DFT results

At the HSE06 level, Bi2 O6 Sr1 Ti1 (R3) shows a calculated smallest direct gap of 4.076 eV.